Calculated properties

When Ba2H3Br (P-3m1) is calculated with HISS, the computed band gap is 3.46 eV.